Calculated properties

Q: What does WC give for Y₂GeSiO₇ [Cm] ((001)-plane biaxial strain: +2%, cell clamped out of plane)?
A: The conduction-band effective mass is 0.47 mₑ.

Q: What does DFT-PBE give for HfO2 [Pca21] (+4.5% shear strain between [100] and [010])?
A: The conduction-band effective mass is 1.81 mₑ.

Q: What does DFT-PBEsol give for YInF6 [P4/mmm]?
A: The conduction-band effective mass is 0.57 mₑ.

Q: What does WC give for HgAg₆Cl₈ [Fm-3m]?
A: The conduction-band effective mass is 0.28 mₑ.